We ran r2SCAN+rVV10 on W$_3$Se$_5$S$_5$ in P2$_1$ and found that its formation energy is -0.58 eV/atom.

We ran DFT-r2SCAN on the (104) surface plane of Al$_4$CuRh$_3$ in P4/mmm and found that its surface energy is 1.77 J/m2.

We ran DFT-r2SCAN on VTaTi$_2$N$_6$ in C2/m and found that its formation energy is -1.32 eV/atom.

When the (11-2) surface of Rb3Mg4Ga4NOF24 in Cm is calculated with DFT-r2SCAN (remark: perhaps lowered by a distortion), the surface energy is 0.50 J/m2.